Simulation summary

rev-vdW-DF2//r2SCAN+rVV10 predicts that the reaction O-H* + O-Sn(NMe2)3* → (O)2Sn(NMe2)2* + HNMe2 (later ligand exchange; following O-H* + Sn(NMe2)4 → O-Sn(NMe2)3* + HNMe2; the grafted Sn is bonded to two O of the surface) on OH-covered a-InGaZnO4 with 6.9 OH nm⁻² (lateral cell area of 1.16 nm²) (remark: r2SCAN+rVV10 missed its lab check on barriers; one patch of a glass that a learned potential made; other bonds change too; the path ends above the lowest product, and the step's own rise may be far lower) has a maximum uphill energy along the full pathway through desorption, from any state to any later one of 2.15 eV.
HSE06-D3(BJ)//r2SCAN+rVV10 predicts that the etch step *Zn + *SH + HF(g) + HF(g) → *Zn-F + HF(g) + H2S(g) (HF turning SH into H2S, with a second HF as the proton's relay) on zinc-blende ZnS(110), with one H2S for each top Zn, a third of them split into SH and H (1.22 nm² cell) (remark: not checked against measurements; other bonds change too; the reference surface relaxed to a lower form) has a ΔE_rxn (separated reactants → separated products) of 1.20 eV.
transition-state theory on HSE06-D3(BJ)//r2SCAN+rVV10 predicts that the etch step (*Si)SiI3 → *SiI + SiI2(g) (SiI2 leaving; once the site has reacted with 2 HI) on dimerized Si(100)-(2×1) with one terminal Si-H bond per dimer atom (1.18 nm² slab model) (remark: r2SCAN+rVV10 missed its lab check on barriers; the products lie above the transition state) has a barrier-crossing rate constant at 25 °C, expressed as log10(k/s⁻¹) of -7.2, a barrier-crossing rate constant at 250 °C, expressed as log10(k/s⁻¹) of 1.6 and a barrier-crossing rate constant at 600 °C, expressed as log10(k/s⁻¹) of 6.2.
PBEsol ΔSCF on r2SCAN+rVV10 geometries predicts that a C atom (bonded to 2 H and 2 C) of intact adsorbed (3-aminopropyl)triethoxysilane on hydroxylated monoclinic ZrO2(-111), with 4.5 bridging OH per nm² (coverage 0.75 per nm²) (remark: its lab check passed, but had no case like this; a bond of the surface opens) has a C 1s core ionization energy (relative to the vacuum level of the surface with no adsorbate, calibrated using one experimental peak) of 290.16 eV.